## In2GeO2 [C2/m]
DFT-r2SCAN results
V/N: 19.3 A^3/atom

## BaYZrPdAu [Cmcm]
DFT-r2SCAN results
crystallographic density Dx: 7.10 g/cc
formation energy ΔEcp relative to the most competing phases: 90 meV per atom
crystal binding energy relative to isolated atoms: 4.48 eV per atom
Fermi-level density of states: 0.62 per eV per atom

## Gd₂Cr₂O₇ [#88]
r²SCAN+U results
largest atom-resolved magnetic moment: 6.81 Bohr magnetons
μ0M: 1.66 T
energy change from FM to the most stable non-FM ordering: 7 meV per magnetic atom

## Co₁₀GeB₃ [#225]
DFT-r2SCAN results
V/N: 9.8 A^3/atom

## V5O6 [P3112], element: Li
DFT-r2SCAN results
avg. E_bind per interstitial Li atom: 1.22 eV
average Li intercalation voltage: 1.22 V
relative volume change on filling with lithium: 2.1 %
lithium uptake in atoms per formula unit: 1
decomposition energy after filling with lithium (negative if stable): 22 meV per atom

## MnAlZr2O5N [P31m]
r²SCAN+U results
remark: the magnetic order is undecided
magnetic moment: 0.00 μB per atom

## Ca₃P₂ [#167]
DFT-r2SCAN results
crystallographic density Dx: 2.09 g/cc
formation energy ΔEcp relative to the most competing phases: 35 meV per atom
crystal binding energy relative to isolated atoms: 3.90 eV per atom
lab value: Ca3P2 (phase not stated): density 2.51 g/cm³

## MnFe₆Al₃ [#11]
DFT-r2SCAN results
shear modulus G: 67 GPa
elastic modulus: 171 GPa

## Al₂(CO₃)₂(O₂) [#55]
r²SCAN+rVV10 results
computed Eg^dir: 3.99 eV

## SrMgPF [#63]
DFT-r2SCAN results
magnetic moment: 0.00 μB per atom

## InVO₃ [#13]
r²SCAN+U results
V/N: 11.5 A^3/atom

## Sb2As [P-3m1]
DFT-r2SCAN results
crystallographic density Dx: 6.22 g/cc
formation energy ΔEcp relative to the most competing phases: 15 meV per atom
crystal binding energy relative to isolated atoms: 2.64 eV per atom
Fermi-level density of states: 0.08 per eV per atom

## Cu₃VO₃ [#12]
r²SCAN+U results
formation enthalpy: -1.25 eV per atom

## NiCu3 [Pm-3m]
DFT-r2SCAN results
V/N: 11.1 A^3/atom

## Ag₂RuCO₂F₆ [#2]
HSE06, on the structure from r²SCAN results
optical dielectric constant ε∞ calculated with HSE06: 2.33

## Mg₄HfN₄ [#60], ISPIN = 1
DFT-r2SCAN results
computed Eg^dir: 2.66 eV

## Rh₂TaSn [#139]
DFT-r2SCAN results
remark: the magnetic order is undecided
magnetic moment: 0.12 μB per atom

## Co₅Ge₂ [#12]
DFT-r2SCAN results
computed energy gap: 0.00 eV

## Cu2ZnGe2 [R-3m]
DFT-r2SCAN results
crystallographic density Dx: 6.82 g/cc
formation energy ΔEcp relative to the most competing phases: 35 meV per atom
crystal binding energy relative to isolated atoms: 3.42 eV per atom
Fermi-level density of states: 0.14 per eV per atom

## Ru₂OBr₂Cl₄ [#12]
r²SCAN+rVV10 results
V/N: 22.1 A^3/atom

## Sc2ZrCo [Cmcm]
DFT-r2SCAN results
V/N: 20.1 A^3/atom

## FeCo₃Rh₄Si₄ [#6]
DFT-r2SCAN results
V/N: 12.2 A^3/atom

## HgCd3Te4 [P-43m]
r²SCAN+rVV10 results
V/N: 34.6 A^3/atom

## Lu₄FeCo₃C₄ [#115]
DFT-r2SCAN results
crystallographic density Dx: 9.42 g/cc
formation energy ΔEcp relative to the most competing phases: 33 meV per atom
crystal binding energy relative to isolated atoms: 5.92 eV per atom
Fermi-level density of states: 0.42 per eV per atom

## Sc₃Rh₃SiP₂ [#189]
DFT-r2SCAN results
computed energy gap: 0.00 eV

## InGeTe [#166]
r²SCAN+rVV10 results
shear modulus G: 19 GPa
elastic modulus: 46 GPa

## Tm₄OsTe [#62]
DFT-r2SCAN results
B0: 64 GPa

## (001) Ca₂MnAl₃ surface [#5]
DFT-r2SCAN results
surface energy per unit area: 1.01 J/m2

## NiScAlS₄ [#36]
r²SCAN+rVV10 results
magnetic moment: 0.00 μB per atom

## AgPSe [Pnma]
r²SCAN+rVV10 results
B0: 56 GPa

## NbV₂In [#225]
DFT-PBEsol results
shear modulus G: 52 GPa
elastic modulus: 140 GPa

## (203̄) Be₂GaAl₅Si₂N₁₀ surface [#4]
DFT-r2SCAN results
surface energy per unit area: 2.04 J/m2